{"formula": "(10-10)-oriented IrCuAl2 surface", "sg": "P6_3mc", "case": "t_film = 10.8 Å", "xc": "revPBE", "calculated energy band gap [eV]": 0.00}
{"formula": "GaAlN2", "sg": "P3m1", "case": "(11-20) surface, 9.4 Å film", "xc": "HSE06@PBE", "ionization potential [eV]": 6.72}
{"formula": "PdTe2", "sg": "P-3m1", "case": "(10-10) surface, 17.7 Å film", "xc": "LDA", "remark": "doubtful: it includes the strain energy of another functional's geometry", "specific surface energy [J/m²]": 0.80}
{"formula": "MoSeTe", "sg": "P63mc", "case": "sheet, 4 layers", "xc": "MACE-MPA-0+D3(BJ) (machine-learned potential)", "cleavage energy Ecl [J/m²]": 0.61}